Computed values

We ran DFT (r2SCAN) on CaLaCu2Si2Ge2 in Amm2 (1 + 1 superlattice) and found that its volume is 18.9 Å³ per atom.
We ran GFN1-xTB (tight binding) on NbSeS in P3m1 (1 + 1 superlattice) and found that its volume is 16.1 Å³ per atom.